First-principles data

1. AgBaB$_3$S$_6$ [Cc]: DFT-r2SCAN maximum thickness-shear electromechanical coupling coefficient k² 1.6 %, maximum effective transverse piezoelectric coefficient e$_{31}$,f 0.22 C m⁻², maximum thin-film energy harvesting figure of merit 0.72 GPa
2. Nb$_2$Ba$_6$O$_{11}$ [P1]: DFT-r2SCAN maximum thickness-shear electromechanical coupling coefficient k² 0.4 %, maximum effective transverse piezoelectric coefficient e$_{31}$,f 0.18 C m⁻², maximum thin-film energy harvesting figure of merit 0.17 GPa
3. GaMgAgSe$_3$ [Cm]: r²SCAN+rVV10 and r²SCAN maximum thickness-shear electromechanical coupling coefficient k² 2.7 %, maximum effective transverse piezoelectric coefficient e$_{31}$,f 0.26 C m⁻², maximum thin-film energy harvesting figure of merit 0.9 GPa
4. RuRhSr$_2$O$_8$ [P1]: r²SCAN and HSE06 maximum thickness-shear electromechanical coupling coefficient k² 12.7 %, maximum effective transverse piezoelectric coefficient e$_{31}$,f 0.99 C m⁻², maximum thin-film energy harvesting figure of merit 11.2 GPa
5. GaGeAsS [P3m1]: r²SCAN+rVV10 and r²SCAN maximum thickness-shear electromechanical coupling coefficient k² 0.6 %, maximum effective transverse piezoelectric coefficient e$_{31}$,f 0.23 C m⁻², maximum thin-film energy harvesting figure of merit 0.58 GPa
6. Tb3ReO7 [Amm2]: r²SCAN and HSE06 maximum thickness-shear electromechanical coupling coefficient k² 7.0 %, maximum effective transverse piezoelectric coefficient e$_{31}$,f 1.01 C m⁻², maximum thin-film energy harvesting figure of merit 5.3 GPa
7. AlInMnTe$_4$ [I$\bar{4}$]: r²SCAN+rVV10 and PBEsol+U maximum thickness-shear electromechanical coupling coefficient k² 0.5 %, maximum effective transverse piezoelectric coefficient e$_{31}$,f 0.12 C m⁻², maximum thin-film energy harvesting figure of merit 0.14 GPa
8. Ga$_6$Ca$_5$O$_{14}$ [Cmc2$_1$]: DFT-r2SCAN maximum thickness-shear electromechanical coupling coefficient k² 0.2 %, maximum effective transverse piezoelectric coefficient e$_{31}$,f 0.13 C m⁻², maximum thin-film energy harvesting figure of merit 0.2 GPa
9. WMg$_2$CaO$_6$ [R3]: DFT-r2SCAN maximum thickness-shear electromechanical coupling coefficient k² 5.6 %, maximum effective transverse piezoelectric coefficient e$_{31}$,f 0.96 C m⁻², maximum thin-film energy harvesting figure of merit 7.3 GPa
10. RhAsTe [P2$_1$3]: DFT-r2SCAN maximum thickness-shear electromechanical coupling coefficient k² 0.2 %, maximum effective transverse piezoelectric coefficient e$_{31}$,f 0.21 C m⁻², maximum thin-film energy harvesting figure of merit 0.18 GPa
11. Y3NbO7 [C2221]: DFT-r2SCAN maximum thickness-shear electromechanical coupling coefficient k² 0.6 %, maximum effective transverse piezoelectric coefficient e$_{31}$,f 0.62 C m⁻², maximum thin-film energy harvesting figure of merit 1.3 GPa
12. GaLi$_3$SiO$_5$ [Pna2$_1$]: DFT-r2SCAN maximum thickness-shear electromechanical coupling coefficient k² 9.5 %, maximum effective transverse piezoelectric coefficient e$_{31}$,f 0.69 C m⁻², maximum thin-film energy harvesting figure of merit 7.1 GPa
13. Mg$_2$LaH$_7$ [P4$_1$2$_1$2]: DFT-r2SCAN maximum thickness-shear electromechanical coupling coefficient k² 0.0 %, maximum effective transverse piezoelectric coefficient e$_{31}$,f 0.06 C m⁻², maximum thin-film energy harvesting figure of merit 0.03 GPa
14. MgHg2Se3 [Imm2]: r²SCAN+rVV10 and r²SCAN maximum thickness-shear electromechanical coupling coefficient k² 3.7 %, maximum effective transverse piezoelectric coefficient e$_{31}$,f 0.44 C m⁻², maximum thin-film energy harvesting figure of merit 1.5 GPa
15. TlH$_2$PO$_3$ [Pna2$_1$]: DFT-r2SCAN maximum thickness-shear electromechanical coupling coefficient k² 1.7 %, maximum effective transverse piezoelectric coefficient e$_{31}$,f 0.18 C m⁻², maximum thin-film energy harvesting figure of merit 0.5 GPa
16. SnCrSbO$_6$ [P4$_2$nm]: r²SCAN+U and HSE06 maximum thickness-shear electromechanical coupling coefficient k² 0.0 %, maximum effective transverse piezoelectric coefficient e$_{31}$,f 0.06 C m⁻², maximum thin-film energy harvesting figure of merit 0.04 GPa
17. Ta3SBr7 [Cm]: r²SCAN+rVV10 and r²SCAN maximum thickness-shear electromechanical coupling coefficient k² 1.9 %, maximum effective transverse piezoelectric coefficient e$_{31}$,f 0.16 C m⁻², maximum thin-film energy harvesting figure of merit 0.38 GPa
18. MoSBr [F$\bar{4}$3m]: DFT-r2SCAN maximum thickness-shear electromechanical coupling coefficient k² 0.8 %, maximum effective transverse piezoelectric coefficient e$_{31}$,f 0.16 C m⁻², maximum thin-film energy harvesting figure of merit 0.34 GPa
19. quartz-type BAsO$_4$: DFT-r2SCAN maximum thickness-shear electromechanical coupling coefficient k² 1.4 %, maximum effective transverse piezoelectric coefficient e$_{31}$,f 0.29 C m⁻², maximum thin-film energy harvesting figure of merit 1.5 GPa
20. SnHPO$_3$ [Cc]: r²SCAN+rVV10 and r²SCAN maximum thickness-shear electromechanical coupling coefficient k² 9.2 %, maximum effective transverse piezoelectric coefficient e$_{31}$,f 0.61 C m⁻², maximum thin-film energy harvesting figure of merit 4.5 GPa
21. ZnCa$_2$P$_2$ [Cmc2$_1$]: DFT-r2SCAN maximum thickness-shear electromechanical coupling coefficient k² 11.2 %, maximum effective transverse piezoelectric coefficient e$_{31}$,f 1.07 C m⁻², maximum thin-film energy harvesting figure of merit 7.6 GPa
22. Fe$_4$CoZnO$_8$ [F$\bar{4}$3m]: r²SCAN+U and HSE06 maximum thickness-shear electromechanical coupling coefficient k² 0.0 %, maximum effective transverse piezoelectric coefficient e$_{31}$,f 0.02 C m⁻², maximum thin-film energy harvesting figure of merit 0 GPa
23. Gd$_3$La$_5$O$_{12}$ [P1]: r²SCAN and HSE06 maximum thickness-shear electromechanical coupling coefficient k² 0.0 %, maximum effective transverse piezoelectric coefficient e$_{31}$,f 0.04 C m⁻², maximum thin-film energy harvesting figure of merit 0.01 GPa
24. TlCsBr$_4$ [P2$_1$2$_1$2$_1$]: r²SCAN+rVV10 and r²SCAN maximum thickness-shear electromechanical coupling coefficient k² 0.0 %, maximum effective transverse piezoelectric coefficient e$_{31}$,f 0.02 C m⁻², maximum thin-film energy harvesting figure of merit 0.01 GPa